With PBEsol+D3(BJ), we obtain for the point defect Sn_Ga in NaGaGeO4 (space group I-4, No. 82) (1 in 5) (remark: doubtful: the moment doesn't fit the electron count, so bands are partly filled on this k-mesh) a total spin magnetic moment of the cell of 0.878 μB and a largest on-site spin moment of 0.237 μB.
Calculations on a neutral Co-on-Ni antisite (site 1 of 4) in Co3Ni4Al7 (space group Pm) (28-atom cell, from the pure elements) with PET-OMat-S (machine-learned potential) yield a ΔEf of 0.14 eV.
Calculations on the point defect Mn_V (site 3 of 3) in Ti4V3C3N4 (space group R3m, No. 160) (16.7% Mn) with DFT-r2SCAN (remark: doubtful) yield a lattice parameter a of 2.996 Å, a c lattice constant of 51.38 Å, an average nearest-neighbor distance at the 6-coordinate dopant site of 2.142 Å and a relative change in volume per atom of 1.893 %.
With DFT-PBEsol, we obtain for a neutral S-on-Se antisite (site 1 of 2) in a sheet of Hf3S3Se2Te (27-atom cell, from the pure elements) a ΔEf of -0.45 eV.
Calculations on the point defect V_Y× in Y3In4 (space group R-3, No. 148) (28-atom cell) with DFT-HSE06 yield an electronic density of states near the Fermi level (within about 0.4 eV) of 0.494 states/eV per atom.
Calculations on KRb5Br6 (space group Cm, No. 8) with DFT (LDA) yield a mh* (harmonic average over directions) of 1.171 m_e and an alloy formation enthalpy from the R3m parent compounds RbBr and KBr of 0.920 meV/atom.
With DFT-PBEsol, we obtain for the point defect V_Pd× (site 2 of 2) in ZrPd3 (space group I4/mmm, No. 139) (32-atom cell, Zr-rich) a ΔEf of 1.23 eV.
With vdW-DF-C09, we obtain for the (11-20) surface of MgLaNi2Ga2 (space group P-3m1) (6.3 Å film) (remark: doubtful: it includes the strain energy of another functional's geometry) a surface energy γ of 1.60 J/m2.